scalar-relativistic r2SCAN predicts that a neutral Sb atom interacting with a neutral Os atom in vacuum (lowest-lying electronic state obtained) has a highest occupied molecular orbital energy at a separation of 0.9 Å of -4.13 eV, a highest occupied molecular orbital energy at a separation of 1 Å of -4.56 eV, a highest occupied molecular orbital energy at a separation of 1.1 Å of -4.39 eV, a highest occupied molecular orbital energy at a separation of 1.2 Å of -4.08 eV, a highest occupied molecular orbital energy at a separation of 1.3 Å of -3.69 eV and a highest occupied molecular orbital energy at a separation of 1.4 Å of -4.67 eV.
r2SCAN+rVV10//rev-vdW-DF2 gives CH3I adsorbate on Al3Ta(110), Al-terminated (remark: the same calculation in rev-vdW-DF2 missed its lab check on binding energies) an adsorption free energy in the harmonic approximation at 200 °C and 10 Pa of 0.61 eV, an adsorption free energy in the harmonic approximation at 300 °C and 10 Pa of 0.82 eV and an adsorption free energy in the harmonic approximation at 400 °C and 10 Pa of 1.03 eV.
harmonic transition-state theory on rev-vdW-DF2 predicts that the reaction BH2OC(CF3)(CHC(CF3)(O))* → BHOC(CF3)(CHC(CF3)(O))* + H* on Ir(111) (remark: this method missed its lab check on barriers; a bond is so stretched that an adsorbate may be little more than its pieces; the saddle has no imaginary mode on a rigid slab; the barrier may be too low, as DFT didn't follow the whole path; the barrier may be far too high, as the path may not begin at the reactant's lowest pose) has a log10(k_f/s⁻¹) at 200 °C of 9.3, a log10(k_f/s⁻¹) at 300 °C of 9.9 and a log10(k_f/s⁻¹) at 400 °C of 10.3.
HSE06 on r2SCAN+rVV10 geometries gives La dopant on the Hf site at the 180° (010) domain wall in orthorhombic Pca2_1 Hf0.5Zr0.5O2 (with the tetragonal pattern kept and the polar layers in register, cations ordered in planes that alternate along c, at -2% biaxial strain across the polar axis, charge -1, defect at (0, 0, 0) of the non-polar parent's cell, one defect per 53 Å² of wall, wall moving with oxygen staying in its cation tetrahedron) (remark: not checked against measurements; the periodic cell distorts the wall's potential step; a lower state, in which the wall leaves or distant rows reverse, isn't counted; corrected for a drift in the clean cell's energy; uncorrected for its images' field, which can attract the wall) a domain-wall step barrier through the defect, easier direction of 0.164 eV and a ΔE‡ of the domain-wall step through the defect, harder direction of 0.206 eV.
r2SCAN ΔSCF on r2SCAN+rVV10 geometries predicts that a surface Ti atom (bonded to 5 N, and to C of the adsorbate; 0.1 Å below the adsorbate-free surface's top heavy atom) beside reacted SiMe3Cl (split into C3H9Si (on N and Ti) and Cl (on Ti)) on pristine TiN (100) facet (areal coverage of 0.86 per square nanometer) (remark: its lab check passed, but had no case like this; other products may be lower) has an E_B(Ti 2p3/2) − E_B(substrate Ti 2p3/2) of -0.02 eV, an initial-state Ti 2p3/2 chemical shift referenced to the substrate signal of 0.05 eV and a screening component of the substrate-referenced titanium 2p3/2 binding-energy shift of -0.07 eV.
HISS gives substitutional N at the O site in amorphous InGaZnO4 (O site originally coordinated by Ga (1.86 Å), Zn (1.97 Å) and In (2.21 Å), E_F at the CBM, referenced to ½N2 and ½O2) (remark: a learned potential made the glass; not checked against measurements, and a related check on crystals missed; a single hole may be bound too weakly; one site in one model) a defect formation energy E^f[X^q] for q = 0 of 4.81 eV.
ωB97M-V//ωB97X-D3(BJ) gives gaseous MoCl4Br (name: bromotetrachloromolybdenum) a change in cation energy upon geometry optimization from the neutral structure of -0.11 eV and an energy change of the anion on relaxation from the neutral geometry of -0.42 eV.
ωB97M-V//ωB97X-D3(BJ) predicts that the gas-phase ligand exchange PtCl2(CO)2 + SiH(CH3)3 → PtHCl(CO)2 + SiCl(CH3)3 has an Eckart tunnelling factor κ at 100 °C for the highest TS of 1, an Eckart tunnelling factor κ at 200 °C for the highest TS of 1, an Eckart tunnelling factor κ at 300 °C for the highest TS of 1 and an Eckart tunnelling factor κ at 400 °C for the highest TS of 1.